Computed values

Task: estimate the r2SCAN+rVV10//rev-vdW-DF2 result for AlI(ads) → Al(ads) + I(ads) on IrAl(110) (Al/Ir termination) with 7.8 Cl nm⁻² preadsorbed (1.02 nm² cell) (remark: this method puts whole depositions too far uphill; the layer rearranges into a higher form than its reference, and a lower one may exist; the surface itself rearranges; an adsorbed state may be short-lived).
Answer: ΔE_r (each adsorbed species calculated separately) 3.63 eV

Task: estimate the r2SCAN+rVV10//rev-vdW-DF2 result for AlH(CH3)2(ads) → AlH(CH3)(ads) + CH3(ads) on Al-terminated CuAl2(001) (θ phase) precovered with 2.2×10¹⁴ dmap per cm² (1.83 nm² cell, dmap: 1-dimethylamino-2-propoxide) (remark: this method puts whole depositions too far uphill; the layer rearranges into a higher form than its reference, and a lower one may exist; the surface itself rearranges).
Answer: ΔE_r (each adsorbed species calculated separately) -0.30 eV

Task: estimate the RPBE//rev-vdW-DF2 result for the decomposition of SiH3CH3* to CH3* + SiH3* on Cl-covered Ni/Si-terminated NiSi(111) at 6.9 Cl/nm² (1.16 nm² cell) (remark: not checked against measurements; the layer rearranges into a higher form than its reference, and a lower one may exist).
Answer: ΔE_r (each adsorbed species calculated separately) 0.23 eV

Task: estimate the rev-vdW-DF2//r2SCAN+rVV10 result for the etch step (*N)SiF3 + H2O(g) → *NH + SiF3(OH)(g) (H2O breaking the last Si-N back bond; once the site has reacted with 2 HF) on a-Si3N4 with 4.3 NH2/nm² and 4.3 NH/nm² (at the Si that starts bonded to F at 1.57, F at 1.58, F at 1.59 and N at 1.68 Å, whose 1.68 Å bond breaks, 1.16 nm² cell) (remark: not checked against measurements; its edge-sharing tetrahedra may be unusually reactive; one patch of a glass that a learned potential made; one site of one small amorphous model; the reference surface relaxed to a lower form; the surface is metastable, as it has a lower form).
Answer: reaction energy from separated reactants to separated products -0.48 eV